Simulation summary

Within PBE+D3(BJ), the Nb_Ir defect in 1T-IrTe2 (11.1% Nb) is found to have a unit-cell parameter a of 3.904 Å, a lattice constant c of 5.497 Å, a mean dopant-site bond length (CN = 6) of 2.791 Å and a relative change in mean atomic volume of 1.899 %.

The B_C defect (site 5 of 6) in monoclinic SnSi5C6 in Cm (16.7% B) was studied in PBE+D3(BJ), where its calculated largest gap near E_F equals 0.776 eV and its calculated HOMO-LUMO gap equals 0.000 eV.

Within r2SCAN+SOC, the Vac_Sn^0 defect (site 2 of 2) in trigonal Si3GeSn2 in P3m1 (24-atom cell, from the pure elements) (remark: doubtful: it includes the strain energy of another functional's geometry) is found to have an energy of formation of 0.04 eV.

The As_S defect (site 2 of 3) in trigonal TaMoS3Se in P3m1 (16.7% As) was studied in r2SCAN+D3(BJ), where its unit-cell parameter a equals 3.296 Å, its lattice constant c equals 12.40 Å, its mean dopant-site bond length (CN = 3) equals 2.523 Å and its relative change in mean atomic volume equals 0.887 %.

A (100) slab of copper antimonide Cu2Sb (about 8 Å thick) was studied in PBE, where its work function Φ equals 4.66 eV.

Within HSE06, a two-dimensional crystal of rhombohedral titanium gallium chloride TiGaCl6 in R3 (2 layers) is found to have a largest single-site spin moment (m_max) of 0.808 Bohr magnetons.

Within r2SCAN+D3(BJ), the H_i^0 defect in orthorhombic rubidium thorium copper sulfide RbThCuS3 in Cmcm (36-atom cell, from the pure elements) (remark: doubtful: it includes the strain energy of another functional's geometry) is found to have an energy of formation of 1.87 eV.

Within PBEsol, monoclinic potassium copper aluminum fluoride K4CuAlF8 in C2/m is found to have a heat of formation of -2.74 eV per atom.

Within PBE0@PBE, a two-dimensional crystal of monoclinic ordered GaTe0.25Se0.5S0.25 in P2/m (2 layers) is found to have a calculated energy gap of 2.75 eV.

SnGe2Se2Te in P3m1 was studied in PBE, where its elastic constant C33 equals 34.87 GPa, its elastic constant C44 equals 23.53 GPa, its isotropic Poisson ratio (VRH) equals 0.235, its isotropic aggregate V_P equals 3.295 km s⁻¹, its transverse sound velocity v_t of the polycrystalline aggregate equals 1.940 km s⁻¹ and its Θ_D (elastic) equals 214.4 K.

The Al_Si defect in rhombohedral ZnSiO3 in R32 (1 in 8) was studied in LDA, where its calculated largest gap near E_F equals 3.462 eV and its calculated HOMO-LUMO gap equals 0.000 eV.

a MnP-type PtSi(1 0 0) slab (8.4 Å film) was studied in r2SCAN, where its work function Φ equals 5.01 eV. When PtSi (Pnma) is measured, the work function is 5.4 eV (approximate mid-value of reported values).

orthorhombic ordered Ga0.5Al0.5N in Pmn2_1 was studied in HSE06@PBE, where its calculated energy gap equals 4.28 eV.

Within PBE, a neutral H interstitial in InGaPSb in P2221 (32-atom cell, from the pure elements) (remark: doubtful) is found to have an energy of formation of 0.71 eV.

Within PET-OMat-S (machine-learned potential), a monoclinic ordered Ga0.5Al0.5As0.5Sb0.5(0 1 0) slab in Cm (10.5 Å film) is found to have a specific surface energy of 0.47 J/m2.

Within r2SCAN, Ga substituting for Si (site 2 of 2) in VSiC2 in P3m1 (1 in 8) is found to have a substitution energy of 1.39 eV.